Calculated properties

[PBE0-1/3] cubic Li-Lu-Ni-Pb compound LiLuNiPb (space group F-43m): calculated minimum direct energy gap = 1.492 eV
[HSE] trigonal Fe-Pt compound Fe2Pt (space group P-3m1), at 10 GPa: calculated energy band gap = 0.0 eV
[r2SCAN+D3(BJ)-ATM] tetragonal Sr2HfTiO6 (strontium hafnium titanium oxide) (space group P4/mmm), at 5 GPa: average volume per atom = 13 Å3/atom
[HSE] orthorhombic ordered ZnS0.25Se0.75 (space group Amm2): calculated energy band gap = 2.5 eV
[PET-OMat-S (machine-learned potential)] Ni2Pt7 (space group Fmmm): heat of formation = -0.1 eV atom⁻¹
[r2SCAN+D3(BJ)] triclinic C3H7PO2 (space group P-1): directionally averaged hole effective mass (harmonic mean) = 2.485 m0
[MACE-MPA-0 (machine-learned potential)] tetragonal Mo-Co-Ti compound MoCo2Ti (space group I4/mmm): average volume per atom = 13 Å3/atom
[mBEEF] monoclinic zinc tantalate (space group C2): calculated energy band gap = 4.3 eV [experiment: ZnTa2O6 (Pbcn): band gap 4.36 eV]
[WC] monoclinic Mn-Fe compound MnFe (space group C2/m): average volume per atom = 10 Å3/atom
[r²SCAN] orthorhombic Ni-Ag compound Ni2Ag3 (space group Immm), on the lattice of Ni2Cu3: calculated energy band gap = 0.0 eV
[r2SCAN+D3(BJ)] laitakarite (Bi4Se3), +1.2% uniaxial strain along [0001]: mean ε_trans = -0.275 %
[GGA-PBEsol] tetragonal Pb2MgS3 (lead magnesium sulfide) (space group I4/mmm), on the lattice of Pb2CdS3: electron band mass = 0.19 m0
[r²SCAN] trigonal Cs2PdTeO6 (space group P-3m1): calculated minimum direct energy gap = 2.669 eV
[BEEF-vdW] Hg4MnSe4Te (space group I-4) (remark: doubtful: it includes the strain energy of another functional's geometry): heat of formation = -0.1 eV atom⁻¹
[HSE] monoclinic Ag2HgSiSe3Te (space group Cm), -0.75% biaxial strain in the (010) plane: calculated minimum direct energy gap = 0.938 eV, elastic strain energy = 0.796 meV/atom, ⟨σ_∥⟩ (tension positive) = -0.593 GPa
[GGA-PBEsol] trigonal Sb3Ga3N5As (space group P3m1): heat of formation = 0.2 eV atom⁻¹
[evGW0@r2SCAN] orthorhombic Cs2AuSb (cesium gold antimonide) (space group Cmcm): calculated minimum direct energy gap = 2.162 eV
[GGA-PBEsol] tetragonal Tl2CdSiS4 (space group I-42m): Debye temperature (elastic) = 167.7 K
[rVV10] monoclinic CCl3F3Ge (space group C2/m): average volume per atom = 21 Å3/atom
[GGA-PBEsol] tetragonal Ta-Ru-Co-Ni compound Ta4RuCo4Ni (space group P4/mmm): N(E) within ~0.2 eV of E_F = 1.081 states/eV per atom, degree of spin polarisation around E_F = 1.77 %, maximum spin magnetic moment on a single atom = 1.183 Bohr magnetons
[BEEF-vdW] orthorhombic Au2Ag6As (gold silver arsenide) (space group Immm), on the lattice of Au2Ag6Sb (remark: doubtful): N(E) within ~0.2 eV of E_F = 0.336 states/eV per atom
[TM] cubic Al-Ag compound AlAg3 (space group Pm-3m): average volume per atom = 16 Å3/atom
[r²SCAN] monoclinic BaHfSb2O8 (space group C2/m), +0.75% biaxial strain in the (001) plane: average volume per atom = 17 Å3/atom
[GGA-PBEsol] rhombohedral Y2MnZrS6 (yttrium manganese zirconium sulfide) (space group R3), spins up-up-down: total magnetic moment per atom = 0.2 μB per atom